Simulation summary

We ran RPBE//rev-vdW-DF2 on the reaction Cu(hfac)* → Cu* + hfac* on Al/Cu-terminated η2-CuAl(001) (axes b < c < a) (hfac: hexafluoroacetylacetonate) and found that its transition-state energy relative to the adsorbed reactant is 0.69 eV. When an O atom (neighbours Zn at 1.90 Å (which has 4 O), Zn at 2.01 Å (4 O), Zn at 2.02 Å (4 O), In at 2.08 Å (5 O); 2.39 Å from the defect) at an O vacancy (charge +2; the missing O was bonded to 2 In and 2 Zn; nearest metals Zn at 2.1 Å, Zn at 2.5 Å, In at 2.5 Å, Zn at 2.9 Å and In at 2.9 Å) in amorphous indium zinc oxide with an atomic In:Zn ratio of 1:3 (1 eV broadening, energy scale calibrated to ZnO's measured peak) is calculated with r2SCAN with half a core hole (remark: such values missed their lab check; a learned potential made the glass; includes a lasting rearrangement of the glass), the O K-edge XANES onset energy at σ = 0.25 Mb is 531.66 eV, the E_centroid (O K-edge XAS, 528–548 eV) is 538.98 eV, the position of the 1st of 3 absorption peaks at the O K edge is 533.2 eV, the O K-edge NEXAFS peak energy (2nd peak out of 3) is 538.1 eV and the position of the 3rd of 3 oxygen K-edge X-ray absorption peaks is 543.6 eV. When m-phase HfO₂ (P21/c) containing scandium at 6.25% and molybdenum at 3.12% of all cations (stress-free, one quasi-random Hf29Sc2MoO64 cell) is calculated with r2SCAN+rVV10, the ECN of Sc is 6.4, the mean bond length at Sc sites is 2.141 Å, the ECN of Hf is 6.7, the mean bond length at Hf sites is 2.124 Å, the ECN of Mo is 6.0 and the mean bond length at Mo sites is 1.955 Å. We ran a mean-field microkinetic model on r2SCAN+rVV10//rev-vdW-DF2 (worse than guessing on published processes) on thermal atomic layer deposition of Cu on Cu(111) using [CuCl]3 and Al(CH₃)₃ (doses: 10 Pa for 2 s then 100 Pa for 10 s, with 5 s purges) (remark: this model missed its lab check; growth may be false or begin too cold, as the functionals may put it too far downhill; saturation is unsure, as dense layers rebuild the surface; unlimited, CVD-like growth from an endless supply of gas, off the film's composition, with solid C favoured; the co-reactant alone keeps depositing its own metal) and found that its net growth per cycle of copper at a deposition temperature of 400 °C is 100 atoms/nm². When the reaction O-GaCl2* + H2O → O-GaCl(OH)* + HCl (co-reactant's ligand exchange; following O-H* + GaCl3 → O-GaCl2* + HCl; the grafted Ga is bonded to one O and one OH of the surface) on α-cristobalite SiO2(101) with 4.9 single silanols per nm² (1.63 nm² cell) is calculated with HSE06-D3(BJ)//r2SCAN+rVV10, the position of the reacted slab's lowest empty electronic state relative to E_vac after release of any product gas is -1.67 eV. We ran G0W0@ωB97X-D3(BJ)//ωB97X-D3(BJ) on gaseous Pb(OH)2 (name: dihydroxolead) and found that its electron binding energy of occupied level 1, numbered downward from the highest with degenerate levels taken together is 10.1 eV. When the TiCl₄ adsorbate on the Si termination of TiSi₂(111) (C54 structure) with an existing iodine adlayer of 5.9 atoms nm⁻² (1.36 nm² cell) is calculated with r2SCAN+rVV10//rev-vdW-DF2 (remark: the same calculation in rev-vdW-DF2 missed its lab check on clean surfaces; the layer has a lower arrangement that the search missed), the adsorption energy (negative values indicate binding) is -0.42 eV. We ran B3LYP-D4/C-PCM on third intermediate, HF(aq) cleavage of Si-N in SiF₃-N(CH₃)SiH₃ (cluster model of SiCN) (3 further explicit waters, etchant at 1 mol/L, associative path; at this point: adduct) and found that its Si-N bond distance (bond to the leaving group) is 1.974 Å, its Si–O distance to the incoming group is 1.877 Å and its ∠(new ligand–central atom–leaving group) is 85 °.